First-principles data

TiNbNi [Ima2] was studied in optB88-vdW, where its density of states within about 0.2 eV of the Fermi level equals 1.083 states/eV per atom.
The (1 1 0) surface plane of CaLaS2 [P4/mmm] (8.6 Å film) was studied in PBEsol (remark: doubtful), where its density of states within about 0.2 eV of the Fermi level equals 0.327 states/eV per atom.